First-principles data

- In4Ga3N7 in R3m: DFT (r2SCAN) lattice constant a 3.377 Å, lattice constant c 58.49 Å
- Hf1 Pd1 Si1 in Pnma, no. 62, H_{i}^{0} defect, relative to the pure elements, supercell of 24 atoms: hybrid DFT (HSE06) (remark: doubtful: it includes the strain energy of another functional's geometry) formation energy 0.30 eV
- In2 Mg1 Sr8 in Immm, no. 71, Sn_{In} defect, 1-in-6 replacement: hybrid DFT (HSE06) density of states within about 0.4 eV of the Fermi level 0.662 states/eV per atom
- Ag1 Cu2 Sb2 Sr1 in P-3m1, no. 164, K_{Sr} defect, 1-in-4 replacement: hybrid DFT (HSE06) density of states within about 0.4 eV of the Fermi level 0.339 states/eV per atom
- La1 Ni6 Si4 in P-6m2, no. 187, Bi_{Si} defect (9-fold site), 1-in-12 replacement: DFT-LDA density of states within about 0.4 eV of the Fermi level 0.584 states/eV per atom
- La6CSb2, (111) film, about 12 Å thick (on the ordered crystal's own axes), with Y for the outermost La: rev-vdW-DF2 work function 3.69 eV
- ordered TiTa0.5Nb0.5Co6 in P4/mmm, no. 123, Vac_{Co}^{0} defect (next to 8 Co, 2 Ta and 2 Ti), 32-atom simulation cell: DFT (r2SCAN) mean outward shift of the defect site's first shell of neighbours -0.025 Å, largest shift of a host atom 0.099 Å
- Mo3 Ta1 Ti2 in P4mm, no. 99: DFT (r2SCAN) lattice constant a 3.172 Å, lattice constant c 9.656 Å, density 9.647 g/cm³, mean distance to the nearest neighbour 2.711 Å, shortest distance between two atoms 2.671 Å
- Ba2 Bi2 Sn1 in Immm, no. 71, (001)-oriented surface, t_film = 5.1 Å: hybrid DFT (HSE06) calculated band gap 0.00 eV
- UNI, sheet: DFT (PBEsol) largest spin moment on one atom 1.517 μB
- Ag1 Ni2 Sn4 in R-3m, no. 166, (0001)-oriented surface, t_film = 8.8 Å: DFT (r2SCAN) mean distance to the nearest neighbour 2.628 Å, distance between the film's outermost nuclei 7.079 Å, shortest distance between two atoms 2.605 Å
- H1 N1 Sr1 in I4mm, no. 107, (110)-oriented surface, t_film = 7.9 Å: DFT (r2SCAN) (remark: doubtful: the cell's symmetry or starting geometry may have kept it from a lower structure) surface energy 0.29 J/m²